Computed values

Within GGA-PBE, chlorine incorporated on the tellurium sublattice (site 3 of 4) in ordered HgS₀.₂Te₀.₈ in R3m, rhombohedral (doped with 8.33% chlorine) is found to have a length of lattice vector a of 4.632 angstrom, a c-axis length of 56.66 angstrom, an average distance from the dopant site to its 4 nearest neighbors of 3.059 angstrom and a ΔV/V (per-atom volumes) of 0.755 %.

Within PBE+D3(BJ), BiSbSeTe₂ in C2/m, monoclinic is found to have a length of lattice vector a of 19.84 angstrom, a b lattice parameter of 4.242 angstrom, a c-axis length of 7.362 angstrom, a density ρ of 7.181 g/cm3, a mean nearest-neighbour distance of 3.003 angstrom and a β (conventional cell) of 97.03 °.